First-principles data

Within r2SCAN meta-GGA, orthorhombic Ga3CoHf4 (Pmm2) (remark: metallic, and in good metals electrons carry most of the heat) is found to have a bulk-to-shear modulus ratio of 2.06, a longitudinal sound velocity of 4.38 km/s, a sound velocity v_T (shear mode) of 2.38 km/s, an average acoustic velocity of 2.65 km/s, a Debye temp. of 302 K and a glass limit of κ_lat of 0.74 W/m·K.
monoclinic Ga2PdNi (P21) was studied in r2SCAN meta-GGA (remark: metallic, and in good metals electrons carry most of the heat), where its bulk-to-shear modulus ratio equals 2.58, its longitudinal sound velocity equals 5.02 km/s, its sound velocity v_T (shear mode) equals 2.54 km/s, its average acoustic velocity equals 2.85 km/s, its Debye temp. equals 355 K and its glass limit of κ_lat equals 0.99 W/m·K.